Simulation summary

Compound & Space group & Method & Remark & Result \\
\hline
BaSrMgAs2 & Cmc2_1 & PBEsol & doubtful & one-third of the trace of the high-frequency dielectric tensor 9.294; mean long-wavelength refractive index 3.049 \\
Li2AuCl & Fm-3m & PBEsol & - & hole eff. mass (directional harmonic avg.) 0.201 mₑ \\